bare W(110) surface, reaction Hf(NEtMe)4 → C12H31HfN4* + H* (by C-H scission; Hf(NEtMe)4 = tetrakis(ethylmethylamido)hafnium) at a full inhibitor layer of aniline (bound by aniline → C6H6N* + ½ H2; 2.0 per nm²), in-plane cell area 1.48 nm², pressure of the gas 10 Pa / transition-state theory on optB88-vdW//r²SCAN+rVV10 (remark: not checked against measurements; an unconfirmed saddle; with estimated vibrations) / Arrhenius activation energy of the reaction from the adsorbed state at 250 °C: 0.37 eV / base-10 logarithm of the unimolecular rate constant from the adsorbed state in s⁻¹ at 250 °C: 5.8 / log10 of the reverse rate constant in s⁻¹ at 250 °C: 7.1 / log10 of the reactive uptake coefficient at 250 °C: -3.2